First-principles data

| crystal | symmetry | case | theory | remark | result |
|---|---|---|---|---|---|
| (10-10)-oriented La3RhPt2Sn3 surface | P-62m, no. 189 | d_slab = 19.7 Å | r2SCAN | - | WF 2.7 eV |
| Hf2Cr3Mn | R-3m, no. 166 | V_Cr^{0}, 24-atom supercell, referenced to the pure elements | MACE-MPA-0 (machine-learned potential) | - | defect formation energy 2.7 eV |
| Pd3Al | I4/mcm | Sn substituting for Al, 1 in 8 | HSE06 | - | substitution energy E_sub 0.7 eV |
| Ag2CrBr6 | R-3, no. 148 | - | r2SCAN+rVV10 | - | lattice parameter a 6.732 Å; c-axis lattice parameter 18.07 Å; crystallographic density Dx 5.248 g/cm³; avg. NN distance rNN 2.575 Å; average interlayer distance d 6.024 Å |
| (0001)-oriented CrPd3Cu3 surface | P6_3/m, no. 176 | d_slab = 6.6 Å | HSE06 | not the ground state; doubtful: the cells may be in different spin or electronic states, so their differences needn't come from the stated change | density of states within about 0.2 eV of the Fermi energy 0.254 states/eV per atom; DOS spin polarization near EF 31.94 %; maximum spin magnetic moment on a single atom 3.752 μB |
| RuIrNi2Al4 | R-3m, no. 166 | - | HSE06 | - | density of states within about 0.4 eV of the Fermi energy 0.384 states/eV per atom |
| RuRhCo | I4mm, no. 107 | - | BEEF-vdW | doubtful: it includes the strain energy of another functional's geometry | heat of formation 0.1 eV/atom |
| (1 0 1)-oriented CaLaCo4Ge4 surface | P4/mmm, no. 123 | d_slab = 7.4 Å | r2SCAN | - | WF 4.3 eV |
| MgY3Ir2RhZn2 | Amm2, no. 38 | Zn_Rh^{0}, 36 atoms per supercell | PBEsol | - | density of states within about 0.4 eV of the Fermi energy 0.543 states/eV per atom |
| La3Ag5Zn6 | C2/m | neutral Ag-on-La antisite (17-fold site), 28-atom cell | rVV10 | - | density of states within about 0.4 eV of the Fermi energy 0.543 states/eV per atom |
| (1 0 1)-oriented Y5CuGa4 surface | P4/mmm, no. 123 | d_slab = 13.7 Å | PBEsol | - | E_surf 1.4 J/m2 |
| Ta4SnC2As | P-6m2 | - | HSE06 | - | density of states within about 0.4 eV of the Fermi energy 0.327 states/eV per atom |
| (1 0 1)-oriented Ta2Ge surface | I4/mcm, no. 140 | d_slab = 4.0 Å | HISS | - | WF 4.4 eV |
| In2Ga2S3Se | Cm, no. 8 | - | LDA | - | electron effective mass m* 0.15 m₀ |
| strontium aluminum niobate | Fm-3m, no. 225 | Cd_Nb, 1 out of 4 | HSE06 | - | calculated largest Eg near the Fermi energy 3.311 eV; calculated occupied-unoccupied gap 0.000 eV; total spin moment ms of the cell 3 μB; maximum spin magnetic moment on a single atom 0.385 μB |
| (0 0 1)-oriented lithium superoxide surface | Pa-3, no. 205 | d_slab = 12.0 Å | PBEsol | - | density of states within about 0.2 eV of the Fermi energy 0.334 states/eV per atom |